DFT results

amorphous In-Ga-O with In:Ga = 1:5, O atom (bonded to 3 Ga; 3.36 Å from the defect) at an O vacancy holding one H (charge -1; as H on metal; the missing O was bonded to 1 In and 2 Ga; nearest metals In at 1.9 Å, Ga at 2.0 Å, Ga at 2.8 Å, Ga at 3.5 Å and Ga at 3.6 Å) | HSE06 on r2SCAN geometries (remark: such values missed their lab check; a learned potential made the glass; it may ionize in a larger cell; metals trap two of the electrons, and in HSE06 such forms are almost never as stable as charge +1) | ¹⁷O quadrupole coupling constant (C_Q): 5.30 MHz